DFT results

Task: estimate the r2SCAN+U result for B2NiO6Sn (R-3) (remark: the magnetic order is undecided).
Answer: largest atomic moment 1.74 μB, magnetisation 0.25 T and lead of parallel spins over the best other order 0.0 meV per magnetic atom

Task: estimate the r2SCAN meta-GGA result for Ge7Sc16Si6 (P2/m) (remark: the magnetic order is undecided).
Answer: largest atomic moment 0.26 μB, magnetisation 0.08 T and size of the spin polarisation at Fermi level 1 %

Task: estimate the r2SCAN meta-GGA result for EuAu2Ge2 (I4/mmm).
Answer: largest atomic moment 6.83 μB, magnetisation 0.00 T, size of the spin polarisation at Fermi level 0.0 % and lead of parallel spins over the best other order -8 meV per magnetic atom

Q: What does r2SCAN meta-GGA give for O3ScTi (R-3) (remark: the magnetic order is undecided)?
A: The largest atomic moment is 0.61 μB, the magnetisation is 0.21 T and the lead of parallel spins over the best other order is 1 meV per magnetic atom.

Task: estimate the DFT (PBE) result for Cr5CsS4Te4 (C2/m).
Answer: largest atomic moment 2.64 μB, magnetisation 0.11 T and lead of parallel spins over the best other order -6 meV per magnetic atom

Task: estimate the r2SCAN meta-GGA result for Mn8Ni6Si3 (Pm-3m).
Answer: largest atomic moment 3.51 μB, magnetisation 0.00 T, size of the spin polarisation at Fermi level 0.0 % and lead of parallel spins over the best other order -75 meV per magnetic atom

Q: What does r2SCAN+U give for AsCr4O16Sb3 (Fmmm)?
A: The largest atomic moment is 2.40 μB, the magnetisation is 0.00 T and the lead of parallel spins over the best other order is -7 meV per magnetic atom.

Q: What does r2SCAN meta-GGA give for La2Ni17 (R-3m)?
A: The largest atomic moment is 0.66 μB, the magnetisation is 0.42 T, the size of the spin polarisation at Fermi level is 69 % and the lead of parallel spins over the best other order is 36 meV per magnetic atom.